scandium iridium silicide (ScIr6Si4) (P-6m2), 193Ir Mössbauer parameters by r2SCAN -> mean isomer shift against Ir metal -0.46 mm/s